Simulation summary

Calculations on orthorhombic YRu2GeC (space group Cmcm) with DFT (PBEsol) yield a magnetic moment of 0.00 μB/atom. Calculations on tetragonal TaGeSb (space group P4/nmm) with r²SCAN+rVV10 yield a magnetic moment of 0.00 μB/atom. With DFT (r2SCAN), we obtain for monoclinic IrV2O6 (space group P21/c) a magnetic moment of 0.11 μB/atom. With HSEsol, we obtain for Cs2P4O11 (space group Fmm2) a magnetic moment of 0.00 μB/atom. With DFT (PBEsol), we obtain for Fe3AlTe2 (space group P63/mmc) (remark: the magnetic order is undecided) a magnetic moment of 0.94 μB/atom. With r²SCAN+U, we obtain for orthorhombic KRh2VO6 (space group Cmc21) a magnetic moment of 0.00 μB/atom. With DFT (r2SCAN), we obtain for rhombohedral Mg3BeSi2O8 (space group R3) a magnetic moment of 0.00 μB/atom. With DFT (r2SCAN), we obtain for cubic Be3CrN4 (space group P-43m) a magnetic moment of 0.00 μB/atom. Calculations on orthorhombic Ca4ZnGa3 (space group Pmm2) with DFT (r2SCAN) yield a magnetic moment of 0.00 μB/atom. Calculations on monoclinic Li13Ni6Ge5O21F3 (space group Cm) with DFT (r2SCAN) yield a magnetic moment of 0.00 μB/atom. Calculations on monoclinic ZnSb2 (space group P21/c) with r²SCANh yield a magnetic moment of 0.00 μB/atom. Calculations on trigonal GaGe2AsH2Cl2 (space group P3m1) with r²SCAN+rVV10 yield a magnetic moment of 0.00 μB/atom. Calculations on monoclinic MgPdCu2AgBi (space group Cm) with DFT (r2SCAN) yield a magnetic moment of 0.00 μB/atom. Calculations on cubic Ca2AuBi (space group Fm-3m) with r²SCAN+rVV10 yield a magnetic moment of 0.00 μB/atom. Calculations on tetragonal SnSiSe4 (space group I-4) with DFT (r2SCAN) yield a magnetic moment of 0.00 μB/atom. Calculations on cubic Gd2Mn2O7 (space group Fd-3m) with DFT (r2SCAN) yield a magnetic moment of 1.82 μB/atom. Calculations on tetragonal NbSiTe (space group P4/nmm) with r²SCAN+D4 yield a magnetic moment of 0.00 μB/atom. Calculations on triclinic GeWO5 (space group P-1) with r²SCANh yield a magnetic moment of 0.00 μB/atom. Calculations on orthorhombic MgNiTiO(PO4)2 (space group Pnma) with r²SCAN+U (remark: the magnetic order is undecided) yield a magnetic moment of 0.14 μB/atom. Calculations on cubic Cu6BeAl (space group Fm-3m) with DFT (r2SCAN) yield a magnetic moment of 0.00 μB/atom. With DFT (r2SCAN), we obtain for orthorhombic CsCuTe2S2 (space group P212121) a magnetic moment of 0.00 μB/atom. With r²SCAN+rVV10, we obtain for CuPtCl4 (space group Pbam) a magnetic moment of 0.00 μB/atom. Calculations on hexagonal Ti3TaS4 (space group P-6m2) with DFT (r2SCAN) yield a magnetic moment of 0.00 μB/atom. Calculations on rhombohedral Sc4ZrAu5 (space group R-3m) with DFT (r2SCAN) yield a magnetic moment of 0.00 μB/atom. Calculations on orthorhombic W7N (space group Amm2) with DFT (r2SCAN) yield a magnetic moment of 0.00 μB/atom. With r²SCAN+U, we obtain for Mn5SiO12 (space group Cmmm) a magnetic moment of 0.00 μB/atom. Calculations on rhombohedral Ag2Pb2Te2Se (space group R-3m) with r²SCAN+rVV10 yield a magnetic moment of 0.00 μB/atom. With hybrid DFT (HSE06), we obtain for orthorhombic Zn3H2Cl4 (space group Fdd2) a magnetic moment of 0.00 μB/atom. With r²SCAN+rVV10, we obtain for trigonal GeSb2 (space group P-3m1) a magnetic moment of 0.00 μB/atom. Calculations on monoclinic Pd2BeSi (space group P21) with DFT (r2SCAN) yield a magnetic moment of 0.00 μB/atom. With DFT (r2SCAN), we obtain for hexagonal BaHfS3 (space group P63/mmc) a magnetic moment of 0.00 μB/atom. Calculations on chalcopyrite ZnGeSb2 with r²SCAN+rVV10 yield a magnetic moment of 0.00 μB/atom.